DFT results

compound  symmetry  system  theory  remark  hole effective mass (harmonic mean over directions) [m_0]
borazine (BNH2)  -  pressure: 1.5 GPa  r2SCAN+D4  -  5.939
Ba3ZnTaNbO9  P3m1  -  r²SCAN  doubtful  1.223
C6H10O6  C2  pressure: 4 GPa  TASK  -  2.166
BSb  P42/mnm  -  PBEsol+D3(BJ)  -  0.289